Computed values

Compound, Symmetry, System, Theory, Remark, Result
reaction RuCl2(CO)3* → RuCl2(CO)2* + CO* on Al-terminated RuAl(100) precovered with 3.7 C2H5 per nm², -, in-plane cell area 1.07 nm², rev-vdW-DF2, -, "Ru-C bond length in the transition state (breaking bond) 2.66 Å; magnitude of the imaginary frequency at the transition state in the rigid-slab approximation 53 cm^-1; Q_ads^TS (Bader, net) -2.84 e; zero-point energy correction to the forward activation energy -0.03 eV"
a-SiO2 terminated by OH at an areal density of 4.1 nm⁻², -, "band of the Si-O stretch of OH bonded to Si (mixed with the motion of the slab's own bonds; bend of OH bonded to Si; 5 modes per cell) at the reacting site before the step O-H* + HfCl4 → O-HfCl3* + HCl, in-plane cell area of 1.5 nm²", r²SCAN+rVV10, "one small patch, and a learned potential made the glass", mean internuclear distance r of the bonds taking part in the stretch 1.619 Å; Cartesian interatomic force constant along the bond 28.2 eV/Å²; weight of the assigned motion in the band 61 %
Pt_Nb substitutional defect in amorphous NbN, -, "mean across local environments, one per site", RPBE on r²SCAN geometries, not checked against measurements; a learned potential made the glass, site-substitution energy against elemental bulk Pt and Nb 2.04 eV
HZO, Pc, "lanthanum–titanium defect pair (La_Zr–Ti_Hf), polar orthorhombic phase, Hf and Zr in alternate (001) planes, charge 0, spin 1/2, about C1 symmetry, nucleus: La with 8 O at 2.31 to 2.82 Å, part of the defect, 4.44 Å from the atom with the most spin", HSE06, "a lower, rearranged state exists", Voronoi atomic spin population ρ 0.017 electrons; s-orbital spin population in the atom's PAW sphere 0.002 electrons; l = 1 component of the spin population in the atom's PAW sphere 0.010 electrons; atomic d spin population ρd (PAW sphere) 0.004 electrons; f-orbital spin population in the atom's PAW sphere 0.002 electrons